First-principles data

With rVV10, we obtain for a nanosheet of DySBr (space group No. 59) (1L nanosheet) an electron affinity (EA) of 6.3 eV.
Calculations on a vanadium dopant on a Ni site in ilmenite nickel(II) titanate (site fraction 1/8) with PBEsol yield a ΔE$_{sub}$ of -3.0 eV.
Calculations on the (110) surface of CoPdNi2 (space group P4/mmm) (9.1 Å film) with rVV10 yield an average DOS within approximately ±0.2 eV of the Fermi level of 1.303 states/eV per atom, a spin polarisation of the electronic states near the Fermi level of -71.55 % and a maximum spin magnetic moment on a single atom of 1.915 μB.
With LDA, we obtain for Pb4SSeTe2(010) surface (space group C2/m, No. 12) (8.8 Å film) an electron affinity (EA) of 3.7 eV.